Calculated properties

rhombohedral As3CsGeO6 (R3m)
functional: r²SCAN
formation energy: -1.4 eV/atom